First-principles data

bcc columbium, substitutional Mn dopant, 1 out of 54 | r2SCAN+rVV10 (remark: doubtful) | substitution energy: 0.34 eV
Hf2TiInC (P2/m), Na substituting for Hf, 1 out of 12 | DFT (r2SCAN) | substitution energy: 1.69 eV